According to PBEsol, a nanosheet of GeSe has an electron affinity (EA) of 3.44 eV.